Computed values

When orthorhombic CaSeO$_4$ [No. 63] is calculated with PBEsol, the effective mass of electrons is 0.59 m_e.
When a 2D sheet of Re$_2$S$_3$Se is calculated with LDA (remark: doubtful), the work function is 4.53 eV.
When orthorhombic LiAlPb$_2$O$_6$ [No. 25] (on the lattice of LiAlSn2O6) is calculated with PBE, the mean nearest-neighbor separation is 1.986 Å and the Pb-site bond length averaged over the 5 nearest neighbours is 2.117 Å.
When TiBiFe2O6 [R3] is calculated with PBE, the largest local spin magnetic moment μ$_{spin}$ is 4.111 μ_B.
We ran MACE-MPA-0 (machine-learned potential) on tetragonal Ba$_2$TiPbO$_6$ [No. 99] and found that its mean atomic volume is 15.0 Å^3/atom.
When CaCo11O16 [P-4m2] is calculated with r2SCAN, the computed E$_{CBM}$ − E$_{VBM}$ over the mesh k-points only (may exceed the true E$_g$, taken as 0 if below 0.1 eV) is 1.11 eV.
When trigonal BiSbS$_2$ [No. 156] is calculated with PET-OMat-S+D3(BJ) (machine-learned potential), the bulk modulus K is 39 GPa.
When hexagonal ZrNbN$_2$ [No. 187] (+1.5% biaxial strain in the (0001) plane) is calculated with SevenNet-l3i5 (machine-learned potential), the lowest zone-centre optic mode frequency (negative when imaginary) is 141.8 cm-1.
When Li2CeYSe4 [C2/m] is calculated with MACE-MPA-0 (machine-learned potential) (remark: without LO-TO splitting), the highest Γ-point phonon frequency is 231 cm-1.
We ran PBE on Pt2Si [P63/mmc] and found that its density of states N(E) averaged over approximately E$_F$ ± 0.2 eV is 0.408 states/eV per atom.
We ran PBE on K3ScF2Cl4 [I4/mmm] (remark: doubtful) and found that its hole eff. mass (directional harmonic avg.) is 5.289 m_e.
We ran PBE on Mn3GaP [Pm-3m] (remark: not the ground state) and found that its mean atomic volume is 16.9 Å^3/atom.
When trigonal FeCoO$_2$ [No. 164] is calculated with r2SCAN (remark: doubtful: it includes the strain energy of another functional's geometry), the enthalpy of formation is -1.14 eV per atom.
When trigonal NbAsBr [No. 156] (on the lattice of NbPBr) is calculated with PBE+D3(BJ), the density of states N(E) averaged over approximately E$_F$ ± 0.2 eV is 0.667 states/eV per atom.
When In2GaAl4P7 [Imm2] is calculated with PET-OMAD-S (machine-learned potential), the mean atomic volume is 21.7 Å^3/atom.
When cubic PdCuNiSn [No. 216] is calculated with LDA, the density of states N(E) averaged over approximately E$_F$ ± 0.2 eV is 0.490 states/eV per atom and the mean carrier speed at the Fermi energy is 7.153 10⁵ m/s.
When tetragonal Pb$_2$ZrTiO$_6$ [No. 123] is calculated with PBE, the lowest zone-centre optic mode frequency (negative when imaginary) is -238.3 cm-1.
We ran PBE on orthorhombic Hf$_3$VCN$_3$ [No. 38] (on the lattice of Ti3VCN3) and found that its density of states N(E) averaged over approximately E$_F$ ± 0.2 eV is 0.341 states/eV per atom.
When trigonal Al$_4$TeSe$_2$S [No. 156] is calculated with SevenNet-l3i5+D3(BJ) (machine-learned potential), the elastic modulus C$_{44}$ is 5.27 GPa.
We ran MACE-MPA-0 (machine-learned potential) on tetragonal BaPbNb$_2$O$_6$ [No. 123] and found that its enthalpy of formation is -2.50 eV per atom.
We ran PET-OMat-S (machine-learned potential) on trigonal In$_5$GaN$_6$ [No. 156] and found that its mean atomic volume is 15.4 Å^3/atom.
When Cd2Mg3Se2Te3 [Cm] is calculated with PBE, the enthalpy of formation is -0.81 eV per atom.
When Mg2Cd2S3Se [Cmmm] (+2% biaxial strain in the (010) plane) is calculated with HSE03, the computed minimum vertical band gap is 0.773 eV.
We ran PBE+D3(BJ) on trigonal Ga$_4$SeS$_3$ [No. 156] (+1.5% biaxial strain in the (0001) plane, other dimensions held) and found that its computed band-gap energy is 1.10 eV.